chlorine-covered silicon (001)-2×1 surface with a single subsurface carbon atom immediately under the reacting site, reaction SiCl2(g) + Cl* → SiCl3* (insertion in a surface bond) at a surface Si atom, lateral cell area of 2.36 nm² / transition-state theory on ωB97M-V//r2SCAN+rVV10 (remark: not checked against measurements) / log10 r (r in s⁻¹ per free site), from the gas phase at 1 Torr and 400 °C -0.3 / log10 r (r in s⁻¹ per free site), from the gas phase at 1 Torr and 600 °C 0.0 / log10 r (r in s⁻¹ per free site), from the gas phase at 1 Torr and 800 °C 0.3 / log10 r (r in s⁻¹ per free site), from the gas phase at 1 Torr and 1000 °C 0.5 / log10 of the rate constant in s⁻¹ from the adsorbed state at 400 °C 8.1 / log10 of the rate constant in s⁻¹ from the adsorbed state at 600 °C 8.9
yttrium and tantalum co-doped ZrO2, antipolar orthorhombic phase (Pbca), at 6.25% and 6.25% of cation sites, respectively, fully relaxed, single Zr28Y2Ta2O64 SQS / r2SCAN+rVV10 (remark: not checked against measurements) / min(apc, bpc, cpc) 5.040 angstrom / intermediate pseudocubic lattice parameter 5.091 angstrom / largest pseudocubic lattice parameter 5.261 angstrom
Ne + Cd system (two neutral atoms in free space), lowest potential curve found, separated-atom asymptote set to zero / scalar-relativistic MP2 (remark: not checked against measurements) / interatomic potential at 0.2 Å 8869.7 eV / interatomic potential at 0.25 Å 5456.0 eV / interatomic potential at 0.3 Å 3576.3 eV / interatomic potential at 0.35 Å 2481.7 eV / interatomic potential at 0.4 Å 1790.0 eV / interatomic potential at 0.45 Å 1304.0 eV
clean (110) facet of W, reaction Mo(MeCp)(CO)2(NO) → O* + C8H7MoNO2* (Mo(MeCp)(CO)2(NO) = dicarbonyl(methylcyclopentadienyl)(nitrosyl)molybdenum) at a full inhibitor layer of (dimethylamino)trimethylsilane (bound by SiMe3(NMe2) → SiC5H14N* + ½ H2; 2.0 per nm²), less one molecule per cell,, slab cell with a surface area of 1.48 nm² / rev-vdW-DF2//r2SCAN+rVV10 (remark: not checked against measurements) / energy change of reaction from isolated reactants to adsorbed products -7.46 eV